First-principles data

Task: estimate the HSE06 result for the Cu₂PSe₄ (101) surface in I4̄2m (4.8 Å slab).
Answer: mean density of states in a window of roughly ±0.2 eV centred on E_F 0.483 states/eV per atom

Q: What does PBEsol give for zirconium at the gallium position (Zr_Ga) in GaV₂C in P6₃/mmc (1-in-8 replacement)?
A: The mean density of states in a window of roughly ±0.4 eV centred on E_F is 0.589 states/eV per atom.

Task: estimate the HSE12 result for neutral copper on the zirconium site (Cu_Zr) in GaCuZrGe in P4/nmm (32 atoms per supercell).
Answer: mean density of states in a window of roughly ±0.4 eV centred on E_F 0.356 states/eV per atom

Q: What does HSE06 give for the RbSbS₂ (010) surface in P1̄ (9.2 Å slab)?
A: The computed E_gap is 2.66 eV.

Q: What does r2SCAN give for the (100) surface of Au5Ag2Al in Pbam (14.0 Å film)?
A: The computed E_gap is 0.00 eV.

Task: estimate the PBEsol result for the (11-20) surface of SrPb2Te3 in P-3m1 (9.2 Å film).
Answer: CBM depth below vacuum 3.22 eV

Task: estimate the vdW-DF result for the Sn₂CaK₂S₄ (010) surface in C2/m (6.0 Å slab).
Answer: CBM depth below vacuum 2.06 eV

Q: What does r2SCAN give for the Zn₄CuIr₃ (100) surface in I4/mmm (4.2 Å slab)?
A: The mean NN distance is 2.579 angstrom, the film thickness (nucleus to nucleus) is 2.749 angstrom and the minimum distance between any two atoms is 2.553 angstrom.

Task: estimate the PBEsol result for NiMnCuGeO₆ in R3 (remark: not the ground state).
Answer: magnetization M 0.40 μB/atom

Q: What does PBEsol give for a neutral nitrogen self-interstitial (Nᵢ) in Ir₂CaBaN₂ in P4̄m2 (24-atom supercell, elemental reference states)?
A: The formation energy E_f is 0.94 eV.

As measured, FeNi3 (phase not stated) has an ordered moment of 2.97 μB (for Fe, ordered alloy, order about 0.9 assumed, neutron diffraction).
Q: What does PBEsol give for FeNi₃ in P4/mmm?
A: The mean density of states in a window of roughly ±0.4 eV centred on E_F is 1.248 states/eV per atom, the spin polarization ratio near the Fermi energy is -45.57 % and the maximum local spin moment is 2.576 Bohr magnetons.

Experiment gives undoped BaSi2 (orthorhombic, BaSi2 type, Pnma) a band gap of 1.3 eV (300 K, indirect; one of two listed values).
Task: estimate the HSE06 result for cadmium at the silicon position (Cd_Si) (site 1 of 3) in BaSi₂ in Pnma (1-in-16 replacement).
Answer: computed largest gap near E_F 0.580 eV and computed energy gap between occupied and unoccupied states 0.580 eV

Q: What does HSE06 give for phosphorus at the sulfur position (P_S) in Y₈CTe₃S₃ in R3̄m (1-in-6 replacement)?
A: The mean density of states in a window of roughly ±0.4 eV centred on E_F is 0.392 states/eV per atom.

Q: What does r2SCAN give for the Ga₄CoIrSc₂ (010) surface in Amm2 (10.2 Å slab)?
A: The computed E_gap is 0.00 eV.

Task: estimate the LDA result for the (100) surface of Cr2As in P4/nmm (7.0 Å film).
Answer: mean density of states in a window of roughly ±0.2 eV centred on E_F 1.100 states/eV per atom, spin polarization ratio near the Fermi energy 6.90 % and maximum local spin moment 2.935 Bohr magnetons

As measured, undoped MoO3 (Pnma) has an optical gap of 3.05 eV (direct edge, optical spectra).
Task: estimate the r2SCAN result for N substituting for O (next to 1 Mo) in MoO3 in Pnna (1 in 24).
Answer: computed largest gap near E_F 0.819 eV and computed energy gap between occupied and unoccupied states 0.819 eV